{"formula": "Al2 In1 N5 Sc2", "sg": "R3m, rhombohedral", "xc": "PBEsol", "volume [Å³ per atom]": 10.3}
{"formula": "C2 N4 Ta1 Zr5", "sg": "P-6m2, hexagonal", "xc": "r2SCAN+SOC", "volume [Å³ per atom]": 12.1}
{"formula": "Ca6InGaO2", "sg": "Fm-3m", "case": "at 1 GPa", "xc": "PBEsol+D3(BJ)", "volume [Å³ per atom]": 20.7}
{"formula": "Se3 Te2 Zn5", "sg": "Imm2, orthorhombic", "xc": "r2SCAN", "volume [Å³ per atom]": 25.0}